RPBE on rescaled r²SCAN geometries run on excess oxygen atom in a-W39Si23N38, one cell, migration-limiting saddle on the easiest endless route, neighbours Si 1.70 Å, Si 1.81 Å, N 2.34 Å, zero-point energy not included (remark: not checked against measurements; a most stable site has a host atom moved to another place, and a lower one may have been missed; for H in metallic glasses such barriers are mostly above the measured ones; a learned potential made the glass) finished: activation energy for diffusion Qd = 2.86 eV
rev-vdW-DF2 run on reaction ScCp2* → Sc(Cp)* + (Cp)* on Sc/Si-terminated ScSi(010) (axes c < a < b) (remark: this method puts whole depositions too far uphill) finished: ΔE of reaction with adsorbates at infinite separation = 0.86 eV
r2SCAN meta-GGA run on HfZrO4 (space group Pc), Sr on Hf's site, net spin 1 μB at charge -1 and 0 μB at charge -2 (remark: one charge is never the lowest (negative U); such values missed their lab check) finished: ħω_eff, charge state q = -1, along the -1/-2 configuration coordinate = 27 meV, reorganization energy in charge state -2, from the optimized geometry of charge state -1 = 1.39 eV, HR factor, q = -2, starting at the q = -1 geometry = 38, ħω_eff, charge state q = -2, along the -1/-2 configuration coordinate = 32 meV, emission linewidth at 0 K for electron capture by the -1 charge state = 0.61 eV
r2SCAN meta-GGA run on bixbyite In2O3 (space group Ia-3), Mo on In's site next to interstitial O, charge 0, C1 symmetry, atom: the defect's O, with 1 Mo, 2 In and 4 O as neighbours finished: single-atom spring constant k_max along the stiffest direction with all other atoms clamped = 29.7 eV/Å², second-largest eigenvalue of the single-atom Hessian (all other atoms frozen) = 15.7 eV/Å², self-force constant along the softest principal axis with the rest of the lattice frozen = 4.21 eV/Å²